According to rev-vdW-DF2, inward diffusion of H at the Pt(111) surface (2.1 H atoms/nm², from its most stable site up to 2.15 Å deep to that 2.15 to 4.3 Å deep) (remark: not checked against measurements; not the effective barrier, as the route passes a lower minimum that would trap the atom) has a transition-state energy relative to the initial state, excluding zero-point energy of 0.35 eV.

According to r2SCAN+rVV10 on rescaled rev-vdW-DF2 geometries, outward diffusion of N at the Si-terminated tetragonal MoSi2(112) surface (1.2 N atoms/nm², from its most stable site 2.15 to 4.3 Å deep to that up to 2.15 Å deep) (remark: not checked against measurements; not the effective barrier, as the route passes a lower minimum that would trap the atom) has a transition-state energy relative to the initial state, excluding zero-point energy of 0.35 eV.

At the RPBE on rescaled rev-vdW-DF2 geometries level, inward transport of atomic nitrogen at the silicon-terminated (111) facet of TiSi2 in the C54 structure (axes a < b < c, 1.5 N atoms/nm², from its most stable site up to 2.15 Å deep to that 2.15 to 4.3 Å deep) (remark: not checked against measurements; the clean surface is partly reconstructed; not the effective barrier, as the route passes a lower minimum that would trap the atom) shows a transition-state energy relative to the initial state, excluding zero-point energy of 1.34 eV.

According to RPBE on rescaled rev-vdW-DF2 geometries, F diffusion into the Al-terminated RuAl(100) surface (the most weakly bound atom of an adsorbed layer of 5.6 F atoms/nm² (4 per cell), with the others left on the surface, from its most stable site up to 2.15 Å deep to that 2.15 to 4.3 Å deep) (remark: not checked against measurements; the shallow and deep sites lie at nearly one depth; metastable, as a structure with another adatom moved lies lower; the saddle leads to a state with another adatom moved; not the effective barrier, as the route passes a lower minimum that would trap the atom) has a transition-state energy relative to the initial state, excluding zero-point energy of 0.13 eV.

At the r2SCAN+rVV10 on rescaled rev-vdW-DF2 geometries level, outward hopping of N atoms at the Ti5Si3(0001) surface with Si/Ti termination (the most weakly bound atom of an adsorbed layer of 10.4 N atoms/nm² (5 per cell), with the others left on the surface, from its most stable site 2.15 to 4.3 Å deep to that up to 2.15 Å deep) (remark: not checked against measurements; the slab may have a lower magnetic state; metastable, as a structure with one of the layer's atoms under the surface lies lower; not the effective barrier, as the route passes a lower minimum that would trap the atom) shows a transition-state energy relative to the initial state, excluding zero-point energy of 2.47 eV.

At the rev-vdW-DF2 level, outward hopping of C atoms at the NiSi(111) surface with Ni/Si termination (axes b < a < c, 1.3 C atoms/nm², from its most stable site 2.15 to 4.3 Å deep to that up to 2.15 Å deep) (remark: not checked against measurements; not the effective barrier, as the route passes a lower minimum that would trap the atom) shows a transition-state energy relative to the initial state, excluding zero-point energy of 0.76 eV.

At the r2SCAN+rVV10 on rescaled rev-vdW-DF2 geometries level, P out-diffusion at Al-terminated Al3Ta(110) (1.4 P atoms/nm², from its most stable site 2.15 to 5 Å deep to that on the surface) (remark: not checked against measurements; metastable, as a structure with a displaced host atom lies over 1 eV lower; the saddle leads to a state with a displaced host atom; not the effective barrier, as the route passes a lower minimum that would trap the atom) shows a transition-state energy relative to the initial state, excluding zero-point energy of 0.42 eV.

At the r2SCAN+rVV10 on rescaled rev-vdW-DF2 geometries level, outward hopping of Cl atoms at the CoSi(100) surface with Co/Si termination (1.3 Cl atoms/nm², from its most stable site 2.15 to 4.3 Å deep to that on the surface) (remark: not checked against measurements; the slab may have a lower magnetic state; metastable, as a structure with a displaced host atom lies over 1 eV lower; a lower route may have been missed; the saddle leads to a state with a displaced host atom; not the effective barrier, as the route passes a lower minimum that would trap the atom) shows a transition-state energy relative to the initial state, excluding zero-point energy of 0.12 eV.